First-principles data

CuSnSbTe (R3m)
functional: vdW-DF-cx
near-Fermi-level density of states (DOS, window half-width ≈ 0.2 eV): 0.157 states/eV per atom
average Fermi velocity: 4.930 10⁵ m/s